{"formula": "ZnIr4Y2Si3", "sg": "P-4m2", "xc": "r2SCAN", "Bader volume averaged over Y sites [Å^3]": 14.4, "Bader volume averaged over Ir sites [Å^3]": 23.6, "Bader volume averaged over Zn sites [Å^3]": 11.9, "Bader volume averaged over Si sites [Å^3]": 10.8}
{"formula": "V13BaO18", "sg": "P1", "xc": "r2SCAN+U", "Bader volume averaged over Ba sites [Å^3]": 24.3, "Bader volume averaged over V sites [Å^3]": 8.3, "Bader volume averaged over O sites [Å^3]": 11.9}
{"formula": "In2CoSe4", "sg": "I-42m", "xc": "r2SCAN+rVV10", "Bader volume averaged over Co sites [Å^3]": 14.5, "Bader volume averaged over In sites [Å^3]": 20.9, "Bader volume averaged over Se sites [Å^3]": 32.6}
{"formula": "Ca6AgIn2", "sg": "P42/mnm", "xc": "r2SCAN", "Bader volume averaged over Ca sites [Å^3]": 18.5, "Bader volume averaged over Ag sites [Å^3]": 37.6, "Bader volume averaged over In sites [Å^3]": 67.3}
{"formula": "gadolinium orthosilicate (Gd2SiO5)", "sg": "C2/c", "xc": "r2SCAN", "Bader volume averaged over Gd sites [Å^3]": 14.8, "Bader volume averaged over Si sites [Å^3]": 2.8, "Bader volume averaged over O sites [Å^3]": 15.7}
{"formula": "Ac2PtZn3", "sg": "Pmm2", "xc": "r2SCAN", "Bader volume averaged over Ac sites [Å^3]": 26.7, "Bader volume averaged over Pt sites [Å^3]": 29.0, "Bader volume averaged over Zn sites [Å^3]": 22.0}
{"formula": "C18H14N2O6", "sg": "P-1", "xc": "r2SCAN+rVV10", "Bader volume averaged over C sites [Å^3]": 9.3, "Bader volume averaged over H sites [Å^3]": 6.2, "Bader volume averaged over O sites [Å^3]": 15.3, "Bader volume averaged over N sites [Å^3]": 11.9}
{"formula": "CuZr4As", "sg": "P4/mcc", "xc": "r2SCAN", "Bader volume averaged over Zr sites [Å^3]": 18.9, "Bader volume averaged over Cu sites [Å^3]": 19.7, "Bader volume averaged over As sites [Å^3]": 21.9}